Crystal; Case; Theory; Remark; Result
bare anatase TiO2(101); Si atom (bonded to N and 3 C) of intact adsorbed SiMe3(NMe2), coverage 0.86 per nm²; r2SCAN on r2SCAN+rVV10 geometries; -; "Bader charge on Si in the ground state 2.84 e; final-state Bader charge of Si, including the core-hole charge 2.00 e; Bader electrons gained by the adsorbate upon core-hole creation (overestimates the charge transfer) 0.11"
near-interface Si vacancy with 4 added H in an amorphous SiO2/amorphous InGaZnO4 stack; distance from interface 1 into the amorphous SiO2: 1.8 Å; DFT-r2SCAN; "one site in one model; includes a wider rearrangement of the stack; not checked against measurements"; "binding energy of 4 H relative to free atoms (positive = bound), in charge state +2 before and after 16.76 eV; binding energy of 4 H relative to free atoms (positive = bound), in charge state +1 before and after 17.19 eV; binding energy of 4 H relative to free atoms (positive = bound), in charge state 0 before and after 17.77 eV; passivation energy gain relative to 4 free H atoms (positive = bound), for the Fermi level at EV in a-InGaZnO4 17.18 eV; E_bind(4 H) referenced to free atoms, positive for binding, at EF = midgap of a-InGaZnO4 17.77 eV"